Ca3Au8Bi (P3m1) by r2SCAN -> N(E_F) including spin-orbit coupling 0.34 per eV per atom
MgHfRh2 (Fm-3m) by r2SCAN -> N(E_F) including spin-orbit coupling 0.19 per eV per atom, cohesive energy per atom with spin-orbit coupling (SOC) 5.47 eV/atom
Ca3Au4Ga7 (C2/m) by r2SCAN -> N(E_F) including spin-orbit coupling 0.34 per eV per atom
HfCo4Ge6 (I-42m) by r2SCAN -> N(E_F) including spin-orbit coupling 0.51 per eV per atom